DFT results

vdW-DF3-opt2 gives a thin film exposing the (001) face of Au3Cu2 (thickness ≈ 13 Å, indexed as {111} in the underlying tetragonal cell) an E_vac − EF of 5.16 eV.

r²SCAN gives the (11-20) surface of SrPtPdO6 (P312) (7.8 Å film) an E_vac − EF of 6.46 eV.

HSE06 predicts that the (11-20) surface of YbHg2 (P6/mmm) (9.7 Å film) has an E_vac − EF of 3.78 eV.

LDA predicts that the tetragonal Pt2AgZn2 (100) surface (P4/mbm) (11.0 Å thick) (remark: doubtful: the k-mesh, or the interpolation on it, may be too coarse) has an E_vac − EF of 5.04 eV.

r²SCAN+rVV10 predicts that the monoclinic V2MnPd8 (001) surface (C2/m) (11.7 Å thick) has an E_vac − EF of 4.40 eV.

PBEsol gives the cubic Cr4SnS8 (001) surface (F-43m) (5.0 Å thick) an E_vac − EF of 5.09 eV.

PBEsol gives the hexagonal RhIn2 (10-10) surface (P-62m) (12.8 Å thick) an E_vac − EF of 4.25 eV.

PBEsol gives the tetragonal BaPtGa (100) surface (P4/nmm) (9.3 Å thick) an E_vac − EF of 2.90 eV.

r²SCAN+SOC predicts that the tetragonal HfZrAg (110) surface (P4/mmm) (4.5 Å thick) has an E_vac − EF of 3.93 eV.

LDA predicts that the (110) surface of Nb3Cr (Fm-3m) (11.2 Å film) has an E_vac − EF of 4.73 eV.

PBEsol predicts that the monoclinic Pt2Ag (001) surface (P21/m) (8.3 Å thick) has an E_vac − EF of 4.78 eV.

r²SCAN gives the orthorhombic MoNi5 (100) surface (Cmmm) (3.6 Å thick) an E_vac − EF of 4.95 eV.

HSE06 gives the (010) surface of Au3In5Sn (Imm2) (13.9 Å film) an E_vac − EF of 4.18 eV.

r²SCAN predicts that a thin film exposing the (101) face of Nb8Ru (film thickness ~9 Å, {310}-oriented with respect to the parent cubic axes, Ta in place of the outermost Nb) has an E_vac − EF of 3.79 eV.

PBEsol predicts that a thin film exposing the (11-20) face of BaLaPd2Ga2 (about 9 Å thick, with lead in place of the outermost gallium) has an E_vac − EF of 3.53 eV.

r²SCAN predicts that a (001) slab of orthorhombic CrB4 (chromium tetraboride) (Pnnm) (4.2 Å thick) has an E_vac − EF of 4.85 eV.

HSE06 predicts that the L10 VRh (101) surface (4.3 Å thick) (remark: doubtful: the cells may differ in a second way, such as a distortion that only some of them made, so their differences needn't come from the stated change) has an E_vac − EF of 4.58 eV.

HSEsol predicts that the orthorhombic BaInSb (001) surface (Pnma) (9.9 Å thick) has an E_vac − EF of 3.36 eV.

PBEsol gives the monoclinic CoCr2Se4 (110) surface (C2/m) (3.4 Å thick) (remark: doubtful) an E_vac − EF of 4.76 eV.

r²SCAN gives the monoclinic MgIrO4 (001) surface (P21/c) (5.0 Å thick) an E_vac − EF of 5.89 eV.

PBEsol predicts that the cubic LaPt (110) surface (Fm-3m) (16.8 Å thick) has an E_vac − EF of 3.24 eV.

PBEsol gives the monoclinic Pt5Cu7 (010) surface (C2/m) (8.1 Å thick) an E_vac − EF of 4.84 eV.

r²SCAN gives the orthorhombic ZrMnP (010) surface (Pnma) (3.6 Å thick) (remark: doubtful) an E_vac − EF of 3.91 eV.

BEEF-vdW gives the D019 Ti3Sn (10-10) surface (5.1 Å thick) an E_vac − EF of 4.55 eV.